Simulation summary

compound & space group & theory & result \\
\hline
C7H10FN3O3S & P-1 & HSE06 & calculated E$_g$^dir 4.89 eV; bandgap calculated with spin–orbit coupling (SOC) 4.83 eV \\
orthorhombic EuAu & No. 62 & r2SCAN & Eu 5d electron count per atom (filled states) 1.6; occupied Eu 5d band center relative to the Fermi level -2.70 eV; Eu 4f electron count per atom (filled states) 6.9; occupied Eu 4f band center relative to the Fermi level -0.39 eV; Au 5d electron count per atom (filled states) 9.6; occupied Au 5d band center relative to the Fermi level -4.84 eV \\
rhombohedral BaCa$_2$V$_2$O$_8$ & No. 148 & r2SCAN & mean atoms-in-molecules (AIM) charge on Ba 1.63 e; mean atoms-in-molecules (AIM) charge on Ca 1.64 e; mean atoms-in-molecules (AIM) charge on V 2.23 e; mean atoms-in-molecules (AIM) charge on O -1.17 e \\
orthorhombic NbPN$_3$ & No. 38 & r2SCAN & reflectance at a wavelength of 450 nm 20 %; reflectance at a wavelength of 550 nm 28 %; reflectance at a wavelength of 633 nm 28 %; reflectance at a wavelength of 650 nm 28 % \\